TaRuSi (space group Pnma) by r2SCAN meta-GGA → net magnetic moment μ 0.00 Bohr magnetons per atom